Calculated properties

At the r2SCAN on HSE06 geometries level, a technetium-on-zirconium substitution in monoclinic ZrO2 (charge +2, spin 1/2, about C1 symmetry, nucleus: Zr with 7 O at 2.04 to 2.27 Å, 3.44 Å from the atom with the most spin) (remark: hardly checked against measurements for such a metal; the isotropic part lacks core polarization; in a test radical the isotropic part was over 25% off the all-electron value) shows a Zr-91 spin-dipolar hyperfine constant A_dip (A∥ = A_iso + 2A_dip) of -1.91 MHz. According to DD-PBE0 on HSE06 geometries, Al on Zr's site next to W on Hf's site in HfZrO4 in Pc (polar orthorhombic phase, Hf and Zr in alternate (001) planes, charge -3, spin 1, about C1 symmetry, nucleus: Zr with 7 O at 2.06 to 2.45 Å and 1 W at 2.77 Å, 2.77 Å from the atom with the most spin) (remark: hardly checked against measurements for such a metal; the isotropic part lacks core polarization) has a Zr-91 spin-dipolar hyperfine constant A_dip (A∥ = A_iso + 2A_dip) of 1.62 MHz. At the PBEsol on HSE06 geometries level, a zirconium-on-silicon substitution adjacent to a zirconium-on-silicon substitution in alpha-quartz SiO2 in P3221 (charge +1, spin 1/2, about C1 symmetry, nucleus: Zr with 4 O at 1.91 to 2.10 Å, part of the defect, 2.1 Å from the atom with the most spin) (remark: the isotropic part lacks core polarization) shows a Zr-91 spin-dipolar hyperfine constant A_dip (A∥ = A_iso + 2A_dip) of -4.98 MHz. At the HSE06 level, a phosphorus-on-silicon substitution adjacent to a fluorine-on-oxygen substitution in ZrSiO4 in I41/amd (charge -1, spin 1/2, about C1 symmetry, nucleus: Zr with 1 F at 2.10 Å and 7 O at 2.17 to 2.33 Å, 3.47 Å from the atom with the most spin) (remark: hardly checked against measurements for such a metal; this charge is never the stable one; the orbital term is left out, and may be large; the isotropic part lacks core polarization) shows a Zr-91 spin-dipolar hyperfine constant A_dip (A∥ = A_iso + 2A_dip) of -8.81 MHz. According to r2SCAN on HSE06 geometries, a zirconium-on-hafnium substitution adjacent to an yttrium-on-hafnium substitution in monoclinic HfO2 in P21/c (charge 0, spin 1/2, about C1 symmetry, nucleus: Zr with 7 O at 1.99 to 2.26 Å, part of the defect, 3.72 Å from the atom with the most spin) (remark: the isotropic part lacks core polarization; in a test radical the isotropic part was over 25% off the all-electron value) has a Zr-91 spin-dipolar hyperfine constant A_dip (A∥ = A_iso + 2A_dip) of -0.10 MHz. According to PBEsol on HSE06 geometries, Zr on La's site next to a vacancy of O in hexagonal La2O3 in P-3m1 (charge -2, spin 3/2, on the O site with 4 La at a mean 2.39 Å, about C3v symmetry, nucleus: Zr with 3 O at 2.06 Å, part of the defect, 3.42 Å from the atom with the most spin) (remark: hardly checked against measurements for such a metal; the isotropic part lacks core polarization) has a Zr-91 spin-dipolar hyperfine constant A_dip (A∥ = A_iso + 2A_dip) of -0.97 MHz. At the HSE06 level, a zirconium-on-aluminum substitution adjacent to a zinc-on-aluminum substitution in sapphire (Al2O3) (charge +1, spin 1/2, about C1 symmetry, nucleus: Zr with 6 O at 1.96 to 2.19 Å, part of the defect, 4.28 Å from the atom with the most spin) (remark: the isotropic part lacks core polarization) shows a Zr-91 spin-dipolar hyperfine constant A_dip (A∥ = A_iso + 2A_dip) of -0.30 MHz. At the HSE06 level, a zirconium-on-aluminum substitution adjacent to a beryllium-on-aluminum substitution in wurtzite AlN in P63mc (charge +1, spin 1/2, about C1 symmetry, nucleus: Zr with 5 N at 2.02 to 2.90 Å, part of the defect, 3.79 Å from the atom with the most spin) (remark: the isotropic part lacks core polarization) shows a Zr-91 spin-dipolar hyperfine constant A_dip (A∥ = A_iso + 2A_dip) of -0.20 MHz.